orthorhombic Nb₃Al (Cmcm, orthorhombic)
functional: r2SCAN meta-GGA
volume per atom: 17 A^3/atom